Within r2SCAN meta-GGA, hexagonal Ga3In3PtGe2 [P-62m] is found to have a Fermi-level DOS including spin-orbit effects of 0.39 per eV per atom.
orthorhombic CuSc2Sb [Amm2] was studied in r2SCAN meta-GGA, where its Fermi-level DOS including spin-orbit effects equals 0.68 per eV per atom.